DFT results

formula; symmetry; case; functional; surface energy σ [J m-2]
Fe₈Ga; I4/mmm; (210) facet; r2SCAN meta-GGA; 2.31